Calculations on cobalt incorporated on the lanthanum sublattice in hexagonal La2O3 (charge -1, spin 3/2, about C3v symmetry, nucleus: La with 7 O at 2.33 to 2.81 Å, 3.3 Å from the atom with the most spin, mean of 3 alike) with DD-PBE0 on HSE06 geometries yield a Voronoi atomic spin population ρ of 0.000 electrons.
Calculations on an interstitial sodium atom adjacent to substitutional gold in Si (charge +1, spin 1/2, about Cs symmetry, nucleus: Si with 4 Si at 2.35 to 2.44 Å and 1 Na at 2.79 Å, 4.55 Å from the atom with the most spin, mean of 2 alike) with HSE06 (remark: the ground state is unsure) yield a Voronoi atomic spin population ρ of 0.021 electrons, a s-projected spin magnetization within the atom's PAW sphere of 0.001 electrons, a net p-electron spin within the atom's projector augmented-wave sphere of 0.009 electrons and a d-orbital spin population in the atom's PAW sphere of 0.001 electrons.
Calculations on P_{i} diffusion in WSi2 in I4/mmm, no. 139 (kick-out path with P replacing lattice Si, slowest axis, lying in the (001) plane) with r2SCAN + harmonic transition-state theory (remark: not checked against measurements; most of the impurity would be trapped at vacancies, so a measured diffusivity would be lower; reaching this path from the most stable site may cost more) yield a log₁₀ D (D in m²/s) at 100 °C of -26.8, a log₁₀ D (D in m²/s) at 400 °C of -17.7, a log₁₀ D (D in m²/s) at 800 °C of -13.5, an activation energy for diffusion from the Arrhenius slope at 400 °C of 1.51 eV and a log₁₀ of the diffusivity prefactor in m²/s at 400 °C of -6.4.
With HSE06 on r2SCAN geometries, we obtain for a Ga atom (bonded to 3 O; to 4 O without the defect; 1.77 Å from the defect) at an O vacancy (charge 0; the missing O was bonded to 3 Ga; nearest metals Ga at 1.5 Å, Ga at 1.8 Å, Ga at 2.4 Å, Zn at 3.2 Å and Ga at 3.5 Å) in gallium zinc oxide (amorphous, 5 Ga per 1 Zn) (remark: such values missed their lab check; a learned potential made the glass) a C_Q (e²qQ/h) of ⁷¹Ga of 16.7 MHz.
Calculations on single Zr atom on freestanding monolayer 1H-MoSe2 with an O_Se substitutional defect in the upper face with RPBE on r2SCAN+rVV10 geometries (remark: the same calculation in r2SCAN+rVV10 missed its lab check; a lower state that displaces an atom of the sheet isn't counted) yield an E_sheet + E_free atom − E_sheet+atom at the most stable site of 3.43 eV and an energy change from an adatom on the pristine sheet to the most stable site of -1.55 eV.
Calculations on an added F atom (bonded to 1 Ga at 1.92 Å and 1 In at 2.09 Å with an angle of 131°; 2.5 Å into the amorphous InGa3Zn2O8 from the interface) at an O vacancy with added 2 F (charge 0; 2.4 Å into the amorphous InGa3Zn2O8 from the interface) in a stack of amorphous HfO2 on amorphous InGa3Zn2O8 with HSE06 (remark: one small model of the interface) yield a net charge on F from ground-state IAO population analysis of -0.51 e.
With HSE06 ΔSCF on r2SCAN geometries, we obtain for a Ga atom (neighbours O at 1.82, 1.93, 2.00 and 2.15 Å; H at 1.62 Å; nearest metal In at 2.92 Å; 1.62 Å from the defect) at an O vacancy holding one H (charge +1; as H on metal; the missing O was bonded to 2 In, 1 Ga and 1 Zn; nearest metals Ga at 1.8 Å, Zn at 2.1 Å, In at 2.2 Å, In at 2.5 Å and In at 3.4 Å) in amorphous In-Ga-Zn oxide (In:Ga:Zn = 3:2:1) (remark: not checked against measurements; a learned potential made the glass; without the cell's charged background, about 0.2 eV higher per unit of positive charge) a gallium 2p core-level binding energy minus its mean value in the film without defects of 0.07 eV.
With HSE06, we obtain for an interstitial hydrogen atom adjacent to lanthanum incorporated on the zirconium sublattice in zircon-type ZrSiO4 (charge +1, spin 1/2, about C1 symmetry, nucleus: Si with 4 O at 1.60 to 1.68 Å, 1.68 Å from the atom with the most spin) (remark: this charge is never the stable one) a Voronoi atomic spin population ρ of -0.007 electrons, a s-projected spin magnetization within the atom's PAW sphere of -0.002 electrons and a net p-electron spin within the atom's projector augmented-wave sphere of -0.006 electrons.
With r2SCAN on r2SCAN+rVV10 geometries, we obtain for the adsorbed product of the step O-Ta(NtBu)(NEt2)2* + H2O → O-Ta(NtBu)(NEt2)(OH)* + HNEt2 (earlier: Ta(NtBu)(NEt2)3 binds at O-H and loses NEt2 as HNEt2) on amorphous Ta2O5 with 4.7 OH groups/nm² (0.79 nm⁻² coverage) (remark: one small patch, and a learned potential made the glass; the surface is metastable, as it has a lower form; the product may have lower forms) a ΔE_vac relative to the adsorbate-free surface of -0.16 eV.
Calculations on nickel incorporated on the titanium sublattice in anatase (TiO2) (spin magnetic moments of 1 and 0 μB in charge states +1 and 0, respectively) with DD-r2SCAN (remark: the same atoms are lower as another defect; a lower electronic state was found; such values missed their lab check) yield an Eem^vert (e⁻ capture, initial q = +1) of 1.56 eV.
Calculations on the reaction Ni* + NH3(g) → Ni(NH3)* at a top Ni atom (originally bonded to 5 F) on NiF2 (110) surface (1.20 nm² surface cell) with ωB97M-V//r2SCAN+rVV10 (remark: not checked against measurements) yield a reaction energy of the ligand's uptake of -1.75 eV.
Calculations on CH3CH* dissociation to CH3C* + H* at the (100) surface of rhodium with harmonic transition-state theory on r2SCAN+rVV10//rev-vdW-DF2 (remark: the same calculation in rev-vdW-DF2 missed its lab check on barriers) yield a 200 °C forward rate constant, log10(k/s⁻¹) of 13.0, a 300 °C forward rate constant, log10(k/s⁻¹) of 13.1, a 400 °C forward rate constant, log10(k/s⁻¹) of 13.1 and a lg(k_rev/s⁻¹) at 300 °C, site-normalised, unit coverages of 4.4.
Calculations on an O atom (of a hydroxyl; neighbours Zn at 1.94 Å (which has 4 O), Zn at 2.11 Å (4 O); H at 0.974 Å; 0.97 Å from the defect) at interstitial H (charge -1; as a hydroxyl; nearest metals Zn at 2.4 Å, Ga at 2.6 Å, Zn at 2.6 Å, Ga at 2.6 Å and Zn at 3.0 Å) in gallium zinc oxide (amorphous, 1 Ga per 2 Zn) with LAK ΔSCF on r2SCAN geometries (remark: a learned potential made the glass; metals trap two of the electrons, and in HSE06 such forms are almost never as stable as charge +1; without the cell's charged background, about 0.2 eV higher per unit of positive charge) yield an oxygen 1s core-level binding energy minus its mean value in the film without defects of 0.16 eV.
Calculations on Ga replacing As near the interface between an Al2O3 overlayer and cation-terminated In0.5Ga0.5As(001) (7.9 Å deep in In0.5Ga0.5As from its bottom cation-terminated (001) interface with Al2O3 (interface 2), site with 2 Ga and 2 In nearest neighbors) with TASK (remark: one site in one model; not converged with the cell's size; the same calculation in HSE06 missed its lab check) yield an effective correlation energy U (negative for negative-U behavior), charge state +1 of 0.28 eV.
With PBEsol on r2SCAN geometries, we obtain for Nb_Ru substitutional defect in amorphous Ru50Ti50 (mean across local environments, one per site) (remark: the same calculation in r2SCAN missed its lab check; a learned potential made the glass; only 2 sites gave a value; sites were chosen for an easy hop of the host's atom) an activation energy offset from ruthenium self-diffusion by vacancy hopping (migration energy difference minus vacancy binding energy) of 0.01 eV.
Calculations on the aqueous conversion of [VF3(OH)(H2O)2]⁻ (distorted octahedral, triplet) to [VF3(OH)(H2O)]⁻ (trigonal bipyramidal, triplet) (balanced with H2O(l)) with ωB97M-V/SMD//B3LYP-D4 with no outer waters (remark: not checked against measurements) yield a ΔG° at 25 °C of -3.8 kJ mol⁻¹.
With LDA, we obtain for bilayer WSSe with the S–S interface (Se–W–S/S–W–Se) and AbA BcB stacking (out-of-plane pressure of 2 GPa, stacking labeled bottom to top, anions in uppercase) (remark: not checked against measurements) a vacuum-aligned VBM (upper-side vacuum) of -4.555 eV and an E_CBM − E_vac (top side) of -3.756 eV.
With LAK on r2SCAN geometries, we obtain for an O atom (bonded to 3 Ga; 2.95 Å from the defect) at interstitial H (charge -1; as a hydroxyl; nearest metals In at 2.4 Å, Ga at 2.6 Å, In at 2.8 Å, Ga at 3.1 Å and Ga at 3.3 Å) in indium gallium oxide (amorphous, 1 In per 1 Ga) (remark: such values missed their lab check; a learned potential made the glass; metals trap two of the electrons, and in HSE06 such forms are almost never as stable as charge +1; the sign means little, as η is near 1) an electric quadrupole coupling constant C_Q of the O-17 nucleus of 3.56 MHz.
Calculations on an O atom (of a hydroxyl; neighbours In at 2.18 Å (which has 6 O), In at 2.19 Å (6 O); H at 0.970 Å; 0.97 Å from the defect) at interstitial H (charge +1; as a hydroxyl; nearest metals In at 2.7 Å, In at 2.8 Å, Zn at 2.9 Å, Zn at 2.9 Å and Ga at 3.1 Å) in amorphous multicomponent oxide with In, Ga and Zn cations in a mole ratio of 1:1:2 with r2SCAN with half a core hole (remark: such values missed their lab check; a learned potential made the glass) yield a defect-induced shift of the same atom's O K-edge onset of 2.23 eV and an O K-edge absorption centroid shift relative to the same atom without the defect of 1.37 eV.
Calculations on an ordered monolayer of the alcohol C10H5F17O (R-OH → RO* + ½ H2, R = 1H,1H,2H,2H-perfluorodecyl) on clean Ru(0001) with r2SCAN+rVV10 on rev-vdW-DF2 geometries (remark: this kind of calculation missed its lab check) yield an energetically most favorable coverage on a per-molecule basis (out of 2.27, 2.65 and 3.17) of 2.65 molecules/nm².
With r2SCAN+rVV10 with HSE06 band edges, we obtain for an interstitial titanium atom in rhombohedral Bi2Se3 in R-3m, no. 166 (Δμi = 0 for all elements, relative to the elemental phases) (remark: a lower state may be missing; not checked against measurements) a defect formation energy at mid-gap of -1.77 eV and a thermodynamically stable charge state at EF = E_VBM + Eg/2 of 3 e.
With r2SCAN molecular dynamics, we obtain for the recoil ejection of Hf from the surface of bare HfN(100) (kick along the outward normal to the Hf atom, which has 5 Hf-N bonds to the surface and lies 0.14 Å below the highest atom, 0.82 nm² cell at 0 K, one trajectory after a recoil of 10.5 eV) a kinetic energy of Hf along the surface normal at t = 178.86 fs of 1.14 eV and a kinetic energy of Hf along the surface normal at t = 226.57 fs of 0.85 eV.
With r2SCAN+rVV10, we obtain for vacancy-compensated Gd-doped Hf0.5Zr0.5O2 in the antipolar Pbca structure, 6.25% Gd on cation sites, 1.56% V_O on O sites (coherent with the (001) plane of the polar phase at +2% biaxial strain, in its own most stable orientation, one SQS supercell (Hf15Zr15Gd2O63)) an effective coordination number of O of 3.4 and a mean bond length around O of 2.155 angstrom.
With HSE06, we obtain for substitutional tin adjacent to substitutional nitrogen in Ge (most stable configuration of each charge state) a relaxation volume in charge state 0 of -13.2 Å3, a strain derivative of the formation energy in charge state 0 under tensile biaxial strain in the (001) plane of 78 meV/%, a lowest slope of formation energy vs. tensile strain among defect orientations, uniaxial stress along [110], charge 0 of 37 meV/% and a rate of change of the formation energy with uniaxial-stress tensile strain along [110], q = 0, highest value over orientations of 39 meV/%.
With r2SCAN, we obtain for vacancy-mediated silver diffusion in MoC in P-6m2, no. 187 (substituting for Mo, as a complex with a vacant Mo site) (remark: not checked against measurements) a solute–vacancy binding energy (positive = attractive) of 1.00 eV.
With PBEsol on rescaled r2SCAN geometries, we obtain for a freestanding (001) thin film (t = 0.7 nm) of Pt2Si in I4/mmm, no. 139 (5 atomic planes, top and bottom surfaces terminated by silicon) a Fermi-level DOS per atom of 0.420 states/(eV atom).
With r2SCAN+rVV10, we obtain for the reaction HCl(g) → HCl(surface, split or whole) on Si0.5Ge0.5(100)-2×1 with one H per dimer atom, post-adsorption of 4.9 HCl/nm² (1.23 nm² surface cell) (remark: this method missed its lab check on metals; a rebuilt layer, which a real surface needn't reach; one random arrangement of the alloy) a mean differential reaction energy over the range from zero to this coverage of -0.92 eV and a mean reaction energy between 3.3 nm⁻² and this coverage of -0.92 eV.
Calculations on the recoil ejection of HfBr from the surface of reconstructed, initially unterminated m-HfO2(001) with 2 Br substituting for each O (0.9 per nm²) (one trajectory at a recoil energy of 20.49 eV, collective outward-normal kick to HfBr including bridging ligands, 5 Hf-O and 2 Br-Hf surface bonds, Hf 1.92 Å below the highest atom, 1.06 nm² cell, 0 K) with r2SCAN molecular dynamics yield a potential energy gained by the system at time 115.91 fs of 10.94 eV, a potential energy gained by the system at time 140.32 fs of 11.81 eV, a potential energy gained by the system at time 167.04 fs of 12.26 eV, a potential energy gained by the system at time 197.45 fs of 13.33 eV, a potential energy gained by the system at time 236.13 fs of 13.99 eV and a potential energy gained by the system at time 278.13 fs of 14.49 eV.
With HSE06-D3(BJ)//r2SCAN+rVV10 with a ωB97M-V cluster correction, we obtain for the reaction O-WCl4* + Si2H6 → O-WHCl3* + SiH2(SiH3)Cl (ligand swap with a co-reactant; following O-H* + WCl5 → O-WCl4* + HCl; the grafted W is bonded to one O and one OH of the surface) on low-cristobalite SiO2(101) with 4.9 single silanol groups per square nanometre (1.63 nm² surface cell) (remark: not checked against measurements; the reference surface relaxed to a lower form) an energy barrier measured from the adsorbed state of 0.96 eV, a relative energy of the transition state (zero = separated reactants) of 0.52 eV, a barrier for the back reaction of the adsorbed products of 0.90 eV and an overall energy barrier including desorption (largest rise from any state to a later one) of 0.96 eV.
Calculations on gaseous Ru(PF3)5 (name: pentakis(trifluorophosphine)ruthenium) with ωB97M-V without VV10//ωB97X-D3(BJ) (remark: not checked against measurements) yield a mean electronic polarisability at zero frequency of 22.3 Å3.
With PBEsol, we obtain for interstitial F at the coincidence interface of Pnma NiSi(010) with Ta-terminated WC-type TaN(0001) (solute coverage 1 atom per 1.42 nm², 5:19 coincidence cell, 7.4° rotation, TaN strained 3.5% and -3%) (remark: the same calculation in r2SCAN missed its lab check; an idealized interface, with no sites tried inside the TaN; the conductor would break within itself first) a Rice-Wang strengthening energy per solute atom (positive = strengthening, negative = embrittling), solute remaining on the NiSi surface of -2.52 eV.
With PBE0-D3(BJ)//ωB97X-D3(BJ), we obtain for the gas-phase ligand exchange Al(CH3)F2 + Al(CH3)3 → 2 Al(CH3)2F (remark: not checked against measurements) a heat of reaction ΔH at 298 K of -13.5 kJ mol⁻¹.